- the aqueous reaction Si(OH)2(NH2)(N(SiH3)2) + H2O2 → Si(OH)2(NH2)(OOH) + SiH3(NHSiH3), undissociated molecules at 1 mol/L in pure water, no explicit solvent: PBE0-D3(BJ)/SMD//B3LYP-D4 (remark: checked against only a few measurements) Gibbs energy of reaction at 25 °C -16.1 kJ/mol